Calculated properties

According to r2SCAN + spin-orbit coupling, HgCd2Se2S [#36] (remark: The undoped crystal's own electrons and holes change the coefficient by 10 μV/K or more up to 10¹⁸ per cm³ at 600 K and up to 10¹⁹ at 900 K, and the second set's often at heavier doping and lower temperature too. Those values, of which some even have their sign reversed, hang on the gap, and on giving electrons and holes the same relaxation time. r2SCAN usually makes a gap too narrow. HSE06 gives these bands a gap of 1.11 eV) has a undoped Seebeck coefficient (a, 600 K) of -450 μV/K, a undoped Seebeck coefficient (a, 900 K) of -293 μV/K, a undoped Seebeck coefficient (b, 600 K) of -442 μV/K, a undoped Seebeck coefficient (b, 900 K) of -291 μV/K, a undoped Seebeck coefficient (c, 600 K) of -470 μV/K and a undoped Seebeck coefficient (c, 900 K) of -308 μV/K.

At the r2SCAN meta-GGA level, Hg2GeO4 [#70] shows a strongest infrared line of 706 cm-1, a strongest infrared line's intensity of 1352 km/mol, a total infrared intensity of 3876 km/mol and a highest polar longitudinal frequency of 797 cm-1.

According to r2SCAN meta-GGA, Sc4Se5S [#12] (at 600 kelvin) has a lattice thermal conductivity of 1.8 W/(m K), an isotopically pure lattice thermal conductivity of 1.8 W/(m K), a lattice thermal conductivity in 100 nm grains of 1.4 W/(m K), a lattice thermal diffusivity of 1.0 mm²/s, an isochoric heat capacity of 1.71 MJ/(m³ K) and a heat capacity weighted anharmonic linewidth percent of frequency of 4.6.

At the r2SCAN+rVV10 level, Au3F8 [P21/c] (at 300 K) shows a median speed (heat carriers along the best direction) of 1.2 km/s and a median lifetime (heat carriers along the best direction) of 8.4 ps.